Formula  System  Functional  Remark  Quadrupole coupling C_Q of ¹¹⁵In [MHz]
a-InGaZnO₄ at a low density of 5.53 g/cm³  In atom (bonded to 5 O; 3.73 Å from the defect) at interstitial H (charge -1; as H on metal; nearest metals Zn at 1.6 Å, In at 2.0 Å, Zn at 3.2 Å, Zn at 3.3 Å and In at 3.7 Å)  LAK on r2SCAN geometries  such values missed their lab check, which had only other elements; a learned potential made the glass; usually not the lowest form at this charge  168